Computed values

a-InGaZnO (In:Ga:Zn = 5:1:3), O atom (neighbours Ga at 1.90 Å (which has 5 O), In at 2.09 Å (6 O), In at 2.14 Å (6 O)), defect-free, quenched sample 3, 1 eV broadening, energy scale calibrated to ZnO's measured peak
functional: r2SCAN with a full core hole
remark: such values missed their lab check; a learned potential made the glass
onset of the O K-edge absorption (where the cross-section reaches 0.25 Mb): 531.87 eV
centroid of the O K-edge absorption (over 528 to 548 eV): 538.48 eV
peak energy of the O K-edge absorption (1st of 2 peaks): 535.0 eV
peak energy of the O K-edge absorption (2nd of 2 peaks): 539.9 eV

amorphous phase of InGaZnO4 (3 K/ps quench), defect-free
functional: HSE06 ΔSCF on r2SCAN geometries
remark: such values missed their lab check; a learned potential made the glass
change in the mean binding-energy difference O 1s less In 3d (relative to crystalline In2O3, highest of 7 quenched samples): 0.18 eV
scatter (1σ) of the change in the mean binding-energy difference O 1s less In 3d (over 7 quenched samples): 0.07 eV
change in the mean binding-energy difference O 1s less Zn 2p (relative to crystalline ZnO, mean over 7 quenched samples): -0.29 eV
change in the mean binding-energy difference O 1s less Zn 2p (relative to crystalline ZnO, lowest of 7 quenched samples): -0.41 eV
change in the mean binding-energy difference O 1s less Zn 2p (relative to crystalline ZnO, highest of 7 quenched samples): -0.11 eV
scatter (1σ) of the change in the mean binding-energy difference O 1s less Zn 2p (over 7 quenched samples): 0.11 eV

gaseous InCl(PH3), name: chloro(phosphine)indium
functional: ωB97M-V//ωB97X-D3(BJ)
In 5p share of the extra electron's orbital in the relaxed anion: 91 %
root-mean-square radius of the extra electron's orbital in the relaxed anion: 2.7 Å

B-tantalum(V) oxide, tungsten interstitial
functional: DD-RSH-CAM
remark: a lower state may be missing; an unsure finite-size correction; this method missed its lab check on levels
emission width at 300 K (hole capture at charge +5): 0.78 eV

a-Si3N4 slab carrying 4.3 F and 4.3 NH per nm² of surface, etch step (*N)2SiF2 + HF(g) → (*N)SiF3 + *NH (HF breaking the Si-N back bond; once the site has reacted with 1 HF), at the Si that starts bonded to F at 1.58, F at 1.58, N at 1.72 and N at 1.74 Å, whose 1.72 Å bond breaks, 1.16 nm² cell
functional: HSE06-D3(BJ)//r2SCAN+rVV10
remark: its edge-sharing tetrahedra may be unusually reactive; one patch of a glass that a learned potential made; one site of one small amorphous model; the surface is metastable, as it has a lower form
calculated gap of the thin slab with its surface states (with the products adsorbed): 5.08 eV

Si30C10O55H30 model of organosilicate glass (SiCOH) with a methyl-to-silicon ratio of 1:3, one CH4 molecule, at one cell's bottleneck, centred 1.74 Å from the nearest atom of the undisturbed glass, closest contact H to H 2.02 Å
functional: r2SCAN+rVV10
remark: not checked against measurements; the glass is a bond-switching model
barrier to permeation (highest point of the easiest path through the glass, relative to the free gas): 0.07 eV
barrier to diffusion (highest point of the easiest path through the glass, relative to the lowest site): 0.35 eV
zero-point correction to the barrier to permeation: 0.06 eV

reaction RhCp(CO)2* → Rh(CO)2* + (Cp)* on Rh(111) precovered with 3.8 NH per nm², 1.57 nm² cell
functional: RPBE//rev-vdW-DF2
remark: DFT didn't follow the whole path
activation barrier from the adsorbed reactant: 0.98 eV
energy of the transition state relative to the gas-phase reactant: 0.04 eV

Al–Cl scission (Al(N(CH3)2)Cl2* → Al(N(CH3)2)Cl* + Cl*) on the Al termination of γ-TiAl(110)
functional: r2SCAN+rVV10//rev-vdW-DF2
remark: this method puts whole depositions too far uphill; the slab's lower magnetic state isn't used
reaction energy (each species adsorbed separately): 0.27 eV

SiH4 on clean Ru(0001), coverage 0.99 per nm², reacted: split into SiH (on Ru) and 3 × H (on Ru), 3 Si-H bonds opened
functional: rev-vdW-DF2
remark: the same calculation in r2SCAN+rVV10 missed its lab check
reactive adsorption energy from the gas (negative if exothermic): -3.37 eV

the reaction BF* → B* + F* on W(110)
functional: harmonic transition-state theory on r2SCAN+rVV10//rev-vdW-DF2
remark: the same calculation in rev-vdW-DF2 missed its lab check on barriers
log10 of the forward rate constant in s⁻¹ (200 °C): -2.2
log10 of the forward rate constant in s⁻¹ (300 °C): 0.4
log10 of the forward rate constant in s⁻¹ (400 °C): 2.2
log10 of the backward rate constant in s⁻¹ (300 °C, per site at unit coverages): 3.0

amorphous HfO2 with 6.7 OH/nm², tricarbonyl(trimethylenemethane)ruthenium adsorbed on a full inhibitor layer of 3-hexyne (bound by hexyne + H* → C6H11*; 2.5 per nm²), less one molecule per cell,, 1.19 nm² cell
functional: transition-state theory on ωB97M-V//r2SCAN+rVV10
remark: not checked against measurements; one patch of a glass that a learned potential made; with estimated vibrations
Arrhenius activation energy of molecular desorption (250 °C): 0.77 eV
log10 of the rate constant of molecular desorption in s⁻¹ (150 °C): 8.3
log10 of the rate constant of molecular desorption in s⁻¹ (250 °C): 10.1
log10 of the rate constant of molecular desorption in s⁻¹ (350 °C): 11.3

B–O bond cleavage in BF2-OSi(OH)3 (a borosilicate glass cluster model) by HF in aqueous solution, 3 further explicit waters, etchant at 1 mol/L, associative path
functional: r2SCAN-D4/SMD//B3LYP-D4
remark: this method missed its lab check; rough, as its top isn't a saddle
Gibbs energy barrier at 25 °C (largest rise from the reactants or any minimum reached first): 89.2 kJ/mol
log10 of the Eyring rate per bond in s⁻¹ (25 °C, 1 mol/L of etchant): -2.8

gold (Au) (space group Fm-3m, #225), freestanding 1.17-nm-thick (110)-oriented thin film, 8 atomic layers, 300 K, current along [001]
functional: RPBE on rescaled r2SCAN geometries
remark: not checked against measurements
ballistic conductance per width (Fermi level shifted by -0.2 eV): 10.9 G₀/nm
ballistic conductance per width (Fermi level shifted by -0.1 eV): 10.9 G₀/nm
ballistic conductance per width (Fermi level shifted by +0.1 eV): 10.7 G₀/nm
ballistic conductance per width (Fermi level shifted by +0.2 eV): 10.9 G₀/nm

bare (110) face of molybdenum, reaction Mo(PhEt)2 → C16H19Mo* + H* (by C-H scission; Mo(PhEt)2 = bis(ethylbenzene)molybdenum), 1.12 nm² cell
functional: RPBE//r2SCAN+rVV10
remark: r2SCAN+rVV10 missed its lab check on barriers; a lower path may exist; crowded by its periodic images; the adsorbed molecule has a nearly broken bond
activation barrier (from the adsorbed state): 0.13 eV

(-111)-oriented monoclinic ZrO2 after surface hydroxylation (4.5 × 10¹⁴ OH/cm² in bridging sites), surface O atom (bonded to Zr, and to Zr of the adsorbate; 0.4 Å above the adsorbate-free surface's top heavy atom) beside the adsorbed product of the step O-Zr(C5H5)(NMe2)2* + O3 → O-Zr(NMe2)2(C5H5O3)* (earlier: ZrCp(NMe2)3 binds at O-H and loses NMe2 as HNMe2), coverage 0.75 per nm²
functional: PBEsol ΔSCF on r2SCAN+rVV10 geometries
remark: its lab check passed, but had no case like this; the product may have lower forms
core-level O 1s binding energy (from the vacuum level of the adsorbate-free surface, calibrated to one measured line): 534.62 eV
core-level O 1s binding-energy shift (relative to the substrate's own line): -0.21 eV

gallium(III) phosphide (GaP), oxygen interstitial, in the lowest form on its migration path
functional: DFT-r2SCAN
remark: not checked against measurements
relaxation volume (charge 0): 12.5 Å³

Co2Al9 (space group P21/c), r2SCAN structure, axes a < b < c
functional: LAK + Boltzmann transport with a constant mean free path
remark: the same calculation in r2SCAN missed its lab check; so anisotropic that a polycrystal's value can lie far from the mean
apparent carrier density from the size of the mean Hall coefficient at 295 K: 2.34 ×10²² cm⁻³
Hall mobility at 295 K per nm of mean free path: 0.975 cm²/(V s)

[MoCl(OH)5]²⁻ dianion in the aqueous phase, octahedral, triplet
functional: ωB97M-V/SMD//B3LYP-D4 with no outer waters
Wiberg bond order from Mo to Cl: 0.44
lowest Wiberg bond order from Mo to hydroxide: 0.57
highest Wiberg bond order from Mo to hydroxide: 0.62

4H-carborundum (space group P63mc, #186), complex formed by a boron-for-silicon substitution and a boron-for-silicon substitution, in its lowest form at each charge
functional: DFT-HSE06
remark: not checked against measurements
transition level above valence band (0/-1): 0.99 eV
pressure coefficient of the transition level's height above the valence band (0/-1): -3 meV/GPa
pressure coefficient of the transition level's depth below the conduction band (0/-1): 5 meV/GPa

pristine TiN(100), MoO2Cl2 adsorbed on a full inhibitor layer of butanal (bound by butanal → C4H7O* + ½ H2; 5.6 per nm²), 1.78 nm² cell
functional: transition-state theory on optB88-vdW//r2SCAN+rVV10
remark: not checked against measurements; it binds more strongly between the inhibitors; its electronic state is in doubt; rates may be too high at low temperature; with estimated vibrations
Arrhenius activation energy of molecular desorption (400 °C): 0.61 eV
log10 of the rate constant of molecular desorption in s⁻¹ (250 °C): 10.5
log10 of the rate constant of molecular desorption in s⁻¹ (400 °C): 11.9
log10 of the rate constant of molecular desorption in s⁻¹ (550 °C): 12.7

H2S adsorbed on fluorinated hexagonal La2O3(0001), with 15.0 F per nm², coverage 0.83 per nm², intact
functional: r2SCAN+rVV10
remark: not checked against measurements; one of several forms of this termination; the surface is metastable, as it has a lower form
adsorption energy (negative if bound): -0.52 eV

electron-impact fragmentation of Ru(CO)3(OH2) gas into the anion Ru(CO)2(OH2)⁻ and the cation CO⁺
functional: PBE0-D3(BJ)//ωB97X-D3(BJ)
remark: not checked against measurements
thermochemical threshold energy at 0 K: 14.85 eV

ruthenium monoaluminide (RuAl) (space group Pm-3m, #221), under a constant hydrostatic pressure of 4 GPa, in tension along [111], other stresses relaxed, stress and strain counted from the hydrostatic state
functional: DFT-r2SCAN
remark: run without spin, though a magnetic state lies lower at the highest stress; past the first instability in r2SCAN
transverse strain (along [1-10], at 15% tensile strain): -3.7 %
transverse strain (along [1-10], at 17.5% tensile strain): -4.3 %
transverse strain (along [1-10], at 20% tensile strain): -5.0 %
transverse strain (along [1-10], at 22.5% tensile strain): -5.6 %
transverse strain (along [1-10], at 25% tensile strain): -6.2 %
transverse strain (along [1-10], at 27.5% tensile strain): -6.7 %

loss of one H atom from adsorbed CH2CH to the Al/Rh-terminated RhAl(110) surface, leaving CH2C* and H*
functional: rev-vdW-DF2
C-H distance in the transition state (breaking bond): 1.71 Å
magnitude of the transition state's imaginary frequency (rigid slab): 669 cm-1
net Bader charge on the adsorbate in the transition state: -0.87 e
zero-point correction to the forward barrier: -0.13 eV